Q: What does r²SCAN give for CaAg3Ga2 (space group No. 191)?
A: The mean net atomic charge of Ca from Bader analysis is 1.44 e, the mean net atomic charge of Ag from Bader analysis is -0.46 e and the mean net atomic charge of Ga from Bader analysis is -0.02 e.

Task: estimate the r²SCAN result for Na3Cr3TaS8 (space group No. 12).
Answer: volume magnetization μ0M 0.041 T and spin polarization P at the Fermi energy 99 %

Q: What does r2SCAN shifted to the HSE06 gap give for LiCoTiSe3 (space group No. 11)?
A: The n (λ = 589 nm, E at 31° to a) is 2.89, the n(589 nm) at 52° from c is 3.71 and the refractive index for 589 nm light polarised parallel to the b-axis is 3.52.

Task: estimate the r2SCAN+rVV10 result for Bi3Te2Se (space group P-3m1).
Answer: reflectance at 450 nm 68 %, reflectance at 550 nm 63 %, reflectance at 633 nm 57 % and reflectance at 650 nm 56 %